Q: What does DFT-PBEsol give for TiIrAl (I4mm)?
A: The formation enthalpy is -0.7 eV per atom.

Q: What does PET-OMAD-S (machine-learned potential) give for NbWMo2 (Fm-3m)?
A: The formation enthalpy is -0.1 eV per atom.

Q: What does PET-OMAD-S (machine-learned potential) give for CSiGe₂ (P4̄m2)?
A: The formation enthalpy is 0.5 eV per atom.

Q: What does DFT-r2SCAN give for damiaoite (PtIn₂)?
A: The formation enthalpy is -0.6 eV per atom.

Task: estimate the AM05 result for NbVB (P3m1) (remark: doubtful: it includes the strain energy of another functional's geometry).
Answer: formation enthalpy -0.2 eV per atom

Task: estimate the DFT-PBEsol result for Sc₂InGaN₄ (Cmmm).
Answer: formation enthalpy -1.0 eV per atom

Task: estimate the DFT-PBE result for delafossite CuInO2 (R-3m).
Answer: formation enthalpy -1.1 eV per atom

Q: What does DFT-PBEsol give for NbZrTi₂N₄ (P4/mmm)?
A: The formation enthalpy is -1.7 eV per atom.

Q: What does DFT-r2SCAN give for YC₆ (Pm3̄m)?
A: The formation enthalpy is 2.1 eV per atom.

Q: What does DFT-r2SCAN give for TiMoN (P3m1)?
A: The formation enthalpy is -0.9 eV per atom.

Q: What does DFT-r2SCAN give for HfZrSiN₃ (I4mm)?
A: The formation enthalpy is -1.1 eV per atom.

Q: What does DFT-PBE give for Ti₂AlC MAX phase (P6₃/mmc)?
A: The formation enthalpy is -0.8 eV per atom.

Task: estimate the DFT-r2SCAN result for AlZrC₂ (R3̄m).
Answer: formation enthalpy -0.2 eV per atom

Task: estimate the PET-OMat-S (machine-learned potential) result for TiCoIr₂ (P4mm).
Answer: formation enthalpy -0.2 eV per atom

Q: What does RPBE give for Nb₂Si₂CN (P4mm)?
A: The formation enthalpy is -0.2 eV per atom.

Task: estimate the PET-OMat-S+D3(BJ) (machine-learned potential) result for BaCd₂P₂ (P3̄m1).
Answer: formation enthalpy -0.6 eV per atom

Task: estimate the AM05 result for TiNbCN (P3m1) (remark: doubtful: it includes the strain energy of another functional's geometry).
Answer: formation enthalpy -0.8 eV per atom

Q: What does DFT-PBEsol give for Cu₃AgI₄ (P4̄3m)?
A: The formation enthalpy is -0.3 eV per atom.

Task: estimate the DFT-PBEsol result for GaAl2AsN4 (I-42m).
Answer: formation enthalpy -0.5 eV per atom

Q: What does SCAN give for SrGa₂ (P6/mmm) (remark: doubtful: it includes the strain energy of another functional's geometry)?
A: The formation enthalpy is -0.6 eV per atom.

Task: estimate the DFT-r2SCAN result for YRu₂Si₂ (I4/mmm).
Answer: formation enthalpy -1.0 eV per atom

Task: estimate the DFT-PBEsol result for Hg₃STe₂ (I4̄m2).
Answer: formation enthalpy -0.1 eV per atom

Q: What does SCAN give for MgPb₃Se₄ (Pm3̄m)?
A: The formation enthalpy is -0.7 eV per atom.

Task: estimate the SevenNet-l3i5 (machine-learned potential) result for TaVN₂ (P6̄m2).
Answer: formation enthalpy -1.0 eV per atom

Task: estimate the DFT-PBE result for HfTiN₂ (P4/nmm) (2 + 2 superlattice).
Answer: formation enthalpy -1.7 eV per atom

Q: What does DFT-PBEsol give for MgHg₂S₃ (I4̄m2)?
A: The formation enthalpy is -0.6 eV per atom.

Task: estimate the DFT-r2SCAN result for InBSbP (P3m1).
Answer: formation enthalpy 0.0 eV per atom

Q: What does DFT-PBE give for B1 SrS?
A: The formation enthalpy is -2.2 eV per atom.
When SrS (Fm-3m) is measured, the formation enthalpy is -452.6 kJ/mol (298 K).

Q: What does PET-OMAD-S (machine-learned potential) give for ZnSiN₂ (R3̄m)?
A: The formation enthalpy is -0.5 eV per atom.

Task: estimate the DFT-PBEsol result for MoWN2 (P-6m2).
Answer: formation enthalpy -0.4 eV per atom

Task: estimate the PET-OMAD-S (machine-learned potential) result for TaHfN (P4/nmm).
Answer: formation enthalpy -0.9 eV per atom

Q: What does DFT (LDA) give for Mo₃Ag (Pm3̄m)?
A: The formation enthalpy is 0.4 eV per atom.